Simulation summary

## GaAl2PAs2 (space group P3m1), +2.4% biaxial strain in the (0001) plane
r²SCAN results
computed band gap: 1.47 eV

## SrSnTe2 (space group R-3m)
PBEsol+SOC results
computed band gap: 0.91 eV

## orthorhombic Cu2 Sn1 Te3 (space group Imm2)
HSE06 results
remark: doubtful
computed band gap: 0.28 eV

## tetragonal Ir1 Nb1 (space group P4/mmm), under biaxial strain of -0.8% in the (110) plane
N12 results
computed band gap: 0.00 eV
measured: unstrained Ir1 Nb1 (phase not stated): band gap = 0 eV (a metal, no gap)